We ran DD-r2SCAN on a N$_\text{O}$-V$_\text{O}$ pair in monoclinic hafnium oxide (on the O site with 4 Hf neighbours at a mean 2.20 Å and the O site with 4 Hf neighbours at a mean 2.20 Å, net spin 0 μB at charge -1 and 1 μB at charge -2, in a metastable form at charge -2) (remark: the pair isn't bound at some charges; the host also self-traps holes; such values missed their lab check) and found that its vertical emission energy for radiative hole capture at charge state -2 is 5.31 eV. We ran hybrid DFT (HSE06) on interstitial H in cubic Y2O3 [Ia-3] (net spin 1 μB at charge 0 and 0 μB at charge -1, in a metastable form at charge 0) (remark: one charge is never the lowest (negative U); the host also self-traps holes; such energies were too low in their lab check) and found that its vertical emission energy for radiative hole capture at charge state -1 is 0.54 eV and its E$_{opt}$ (vertical), hole photoionization to the valence band from charge 0 is 3.29 eV. When a La$_\text{Zr}$-V$_\text{O}$ pair in HZO [Pc] (on the O site with 1 Hf + 2 Zr neighbours at a mean 2.11 Å, net spin 1 μB at charge +2 and 0 μB at charge +1) is calculated with HISS (remark: such values missed their lab check), the vertical emission energy for radiative capture of an electron by the defect in charge state +2 is 4.15 eV. We ran DD-r2SCAN on Pb on Ga's site in beta-Ga2O3 [C2/m] (on the Ga site with 6 O neighbours at a mean 2.00 Å, net spin 1 μB at charge 0 and 0 μB at charge -1) (remark: one charge is never the lowest (negative U); such values missed their lab check) and found that its vertical emission energy for radiative capture of an electron by the defect in charge state 0 is 0.38 eV and its vertical optical ionization energy, electron to the conduction band, initial charge state -1 is 2.67 eV. When a C$_\text{O}$-F$_\text{O}$ pair in low quartz (silica) (net spin 1 μB at charge 0 and 0 μB at charge -1) is calculated with hybrid DFT (HSE06) (remark: such energies were too low in their lab check), the vertical emission energy for radiative capture of an electron by the defect in charge state 0 is 2.18 eV, the vertical optical ionization energy, electron to the conduction band, initial charge state -1 is 4.55 eV, the vertical emission energy for radiative hole capture at charge state -1 is 3.28 eV and the E$_{opt}$ (vertical), hole photoionization to the valence band from charge 0 is 5.65 eV. We ran DFT (r2SCAN) on the Re$_\text{In}$ defect in bixbyite indium oxide [Ia$\bar{3}$] (on the In site with 6 O neighbours at a mean 2.19 Å, net spin 0 μB at charge +4 and 1 μB at charge +3) (remark: such energies were too low in their lab check) and found that its vertical emission energy for radiative capture of an electron by the defect in charge state +4 is 0.81 eV. When a Li$_\text{Zn}$-F$_\text{i}$ pair in IGZO [P2/m] (with its cations ordered, net spin 1 μB at charge -1 and 0 μB at charge -2) is calculated with DD-r2SCAN (remark: the pair isn't bound at some charges; such values missed their lab check), the vertical emission energy for radiative capture of an electron by the defect in charge state -1 is 0.32 eV, the vertical optical ionization energy, electron to the conduction band, initial charge state -2 is 3.18 eV, the vertical emission energy for radiative hole capture at charge state -2 is 0.90 eV and the E$_{opt}$ (vertical), hole photoionization to the valence band from charge -1 is 3.76 eV. When the Cr$_\text{La}$ defect in A-lanthanum oxide (net spin 2 μB at charge +1 and 3 μB at charge 0) is calculated with hybrid DFT (HSE06) (remark: such energies were too low in their lab check), the vertical emission energy for radiative capture of an electron by the defect in charge state +1 is 0.72 eV and the vertical optical ionization energy, electron to the conduction band, initial charge state 0 is 4.01 eV.